{"compound": "Hf2Se3", "space_group": "P-31c", "system": "neutral Hf interstitial, 40-atom cell, Hf-rich", "method": "vdW-DF-C09", "remark": "doubtful: it includes the strain energy of another functional's geometry", "formation energy E_f [eV]": 0.92}
{"compound": "Al6 Cu1 Ni4 Pt1", "space_group": "P4mm", "system": "neutral nickel vacancy (site 1 of 4), relative to the pure elements, supercell of 24 atoms", "method": "r2SCAN", "formation energy E_f [eV]": 1.20}
{"compound": "Cd7 Se6 Te1", "space_group": "R3m", "system": "neutral selenium vacancy (site 1 of 6), relative to the pure elements, supercell of 42 atoms", "method": "PET-MAD-S 1.6 (machine-learned potential)", "formation energy E_f [eV]": 2.94}
{"compound": "Ac1 O6 Sc1 Te1", "space_group": "P312", "system": "neutral native scandium interstitial, relative to the pure elements, supercell of 27 atoms", "method": "r2SCAN", "formation energy E_f [eV]": -2.48}
{"compound": "Cd2HgSe3", "space_group": "P21", "system": "neutral Cd-on-Hg antisite, 24-atom cell, from the pure elements", "method": "MACE-MPA-0 (machine-learned potential)", "formation energy E_f [eV]": -0.87}
{"compound": "WMoAl2", "space_group": "P4mm", "system": "neutral W-on-Mo antisite, 32-atom cell, from the pure elements", "method": "PBEsol", "formation energy E_f [eV]": 0.26}
{"compound": "Li2BaMnV2O8", "space_group": "P-3", "system": "neutral V-on-Li antisite, 42-atom cell, from the pure elements", "method": "N12", "remark": "doubtful: it includes the strain energy of another functional's geometry", "formation energy E_f [eV]": 2.70}
{"compound": "Al5 Cu2", "space_group": "R-3m", "system": "neutral copper vacancy, 49-atom host supercell, Al-rich regime", "method": "MACE-MPA-0 (machine-learned potential)", "formation energy E_f [eV]": 0.56}
{"compound": "Ag1 Ba8 Rh3", "space_group": "R-3m", "system": "neutral native barium interstitial, relative to the pure elements, supercell of 24 atoms", "method": "rev-vdW-DF2", "remark": "doubtful: it includes the strain energy of another functional's geometry", "formation energy E_f [eV]": 0.93}
{"compound": "In3 Mg2 Rh1", "space_group": "Pmma", "system": "neutral indium vacancy (8-fold site), relative to the pure elements, supercell of 24 atoms", "method": "rev-vdW-DF2", "remark": "doubtful: it includes the strain energy of another functional's geometry", "formation energy E_f [eV]": 1.72}
{"compound": "Ag2 Au3 Bi3", "space_group": "P6_3/mcm", "system": "neutral gold-on-silver antisite defect, relative to the pure elements, supercell of 32 atoms", "method": "r2SCAN-L", "remark": "doubtful: it includes the strain energy of another functional's geometry", "formation energy E_f [eV]": 0.08}
{"compound": "O5 Pb2 Te1", "space_group": "P-1", "system": "neutral tellurium-on-lead antisite defect (site 2 of 2), relative to the pure elements, supercell of 32 atoms", "method": "r2SCAN-L", "remark": "doubtful: it includes the strain energy of another functional's geometry", "formation energy E_f [eV]": 0.36}
{"compound": "Cs3 P1 S3", "space_group": "R3m", "system": "neutral phosphorus-on-sulfur antisite defect, relative to the pure elements, supercell of 28 atoms", "method": "r2SCAN+rVV10", "formation energy E_f [eV]": 2.37}
{"compound": "ordered Sr0.75Ca0.25Rh2", "space_group": "Cm", "system": "neutral rhodium vacancy (site 2 of 4), relative to the pure elements, supercell of 36 atoms", "method": "r2SCAN+D3(BJ)", "remark": "doubtful: it includes the strain energy of another functional's geometry", "formation energy E_f [eV]": 1.25}
{"compound": "Fr4TlF5", "space_group": "I4", "system": "neutral Fr-on-Tl antisite, 40-atom cell, from the pure elements", "method": "PBEsol", "formation energy E_f [eV]": -1.71}
{"compound": "As1 Cr1 Se1", "space_group": "Pca2_1", "system": "neutral chromium vacancy, relative to the pure elements, supercell of 24 atoms", "method": "r2SCAN", "formation energy E_f [eV]": 3.45}
{"compound": "MnZn2O3", "space_group": "Cc", "system": "neutral H interstitial, 36-atom cell, from the pure elements", "method": "PBEsol", "remark": "doubtful: it relaxed to a cell whose proportions differ from the given one's by over 8%", "formation energy E_f [eV]": 1.05}
{"compound": "NbWMo2", "space_group": "Fm-3m", "system": "neutral Nb vacancy, 32-atom cell, from the pure elements", "method": "r2SCAN", "formation energy E_f [eV]": 4.40}
{"compound": "As5 Au1 Sr8", "space_group": "I-4", "system": "neutral arsenic vacancy (site 2 of 2), relative to the pure elements, supercell of 28 atoms", "method": "PBEsol", "formation energy E_f [eV]": 2.95}
{"compound": "Hf3 Pd4", "space_group": "R-3", "system": "neutral interstitial oxygen, 28-atom host supercell, Hf-rich regime", "method": "rev-vdW-DF2", "remark": "doubtful: it includes the strain energy of another functional's geometry", "formation energy E_f [eV]": -3.52}
{"compound": "Ni1 Sn2", "space_group": "Fm-3m", "system": "neutral native nickel interstitial, 24-atom host supercell, Ni-rich regime", "method": "PET-OMat-S (machine-learned potential)", "formation energy E_f [eV]": 0.58}
{"compound": "Br6 K2 Sn1 Sr1", "space_group": "R3", "system": "neutral native potassium interstitial, relative to the pure elements, supercell of 30 atoms", "method": "PBEsol", "formation energy E_f [eV]": 0.11}
{"compound": "Pt13Ni3", "space_group": "Amm2", "system": "neutral Pt vacancy (site 6 of 7), 32-atom cell, Ni-rich", "method": "PBEsol", "formation energy E_f [eV]": 1.39}
{"compound": "NbBSe", "space_group": "R-3m", "system": "neutral B vacancy, 24-atom cell, from the pure elements", "method": "LDA", "remark": "doubtful: it includes the strain energy of another functional's geometry", "formation energy E_f [eV]": 2.69}